Computed values

Within r2SCAN+rVV10, the (013) surface of Na3Ag4Sb4 [Immm] is found to have an E_vac − EF of 3.8 eV. The (21-30) surface of Hf3Ti2Al3 [P63/mcm] was studied in DFT-r2SCAN, where its E_vac − EF equals 4.2 eV. The (211) surface of Ru3Sn7 [Im-3m] was studied in DFT-r2SCAN, where its E_vac − EF equals 4.3 eV. Within DFT-r2SCAN, a (103)-oriented C11b Si2W surface is found to have an E_vac − EF of 4.5 eV. Experiment gives Si2W (I4/mmm) a work function of 4.7 eV (approximate mid-value of reported values). a (100)-oriented tetragonal BaBi2Pd4 surface [I4/mcm] was studied in DFT-r2SCAN, where its E_vac − EF equals 3.0 eV. Within DFT-r2SCAN, a (116)-oriented tetragonal Au3MnPd4 surface [I4/mmm] is found to have an E_vac − EF of 5.0 eV. Within DFT-r2SCAN, a (110)-oriented tetragonal Ho2Sb4Zn surface [P-4m2] is found to have an E_vac − EF of 4.2 eV. a (100)-oriented orthorhombic Al6Fe5 surface [Immm] was studied in r2SCAN+rVV10, where its E_vac − EF equals 4.5 eV. Within DFT-r2SCAN, a (10-10)-oriented hexagonal Hg3Li surface [P6_3/mmc] is found to have an E_vac − EF of 3.8 eV. a (101)-oriented monoclinic Se2Te2Y3 surface [C2/m] was studied in r2SCAN+rVV10, where its E_vac − EF equals 3.5 eV. The (107) surface of Ca3Ni4Si4 [Immm] (no spin) was studied in DFT-PBEsol, where its E_vac − EF equals 3.8 eV. a (10-17)-oriented rhombohedral Bi4Se2Te surface [R-3m] was studied in r2SCAN+D4, where its E_vac − EF equals 4.2 eV.